SrV4O9 (space group P4/n) by HSE06, on the structure from r²SCAN, of the electrons alone, at long wavelengths → refractive index 1.875, birefringence 0.009
indium monoselenide (InSe) (space group R3m) by HSE06+D3, of the electrons alone, at long wavelengths → refractive index 2.706, birefringence 0.027
RaYInO4 (space group Pca21) by HSE06, of the electrons alone, at long wavelengths → refractive index 1.975, birefringence 0.031
CsV3O6(SeO3)2 (space group P63) by r²SCAN+U, of the electrons alone, at long wavelengths → refractive index 2.054, birefringence 0.299
BiGaTeO6 (space group P312) by PBEsol, of the electrons alone, at long wavelengths → refractive index 2.284, birefringence 0.012
MgCdSi2P4 (space group I-4) by r²SCAN, of the electrons alone, at long wavelengths → refractive index 2.940, birefringence 0.011
β-vanadium oxysulfate (space group Pnma) by HSE06, on the structure from r²SCAN+rVV10, of the electrons alone, at long wavelengths → refractive index 1.817, birefringence 0.181 [experiment: VO(SO4) (phase not stated): refractive index = 1.845 (at 589 nm, greatest principal value)]
Rb2VO3 (space group Cmce) by HSE06, on the structure from r²SCAN+U, of the electrons alone, at long wavelengths → refractive index 1.703, birefringence 0.050
BiCoTeO6 (space group P-31c) by r²SCAN, of the electrons alone, at long wavelengths → refractive index 2.405, birefringence 0.089
orthorhombic dysprosium orthoferrite by HSE06, on the structure from r²SCAN+U, of the electrons alone, at long wavelengths → refractive index 2.232, birefringence 0.052 [experiment: size of the birefringence = 0.034 (orthorhombic perovskite, at 633 nm)]
Ca2TaMoO6 (space group P21/c) by HSE06, on the structure from r²SCAN+U, of the electrons alone, at long wavelengths → refractive index 2.183, birefringence 0.026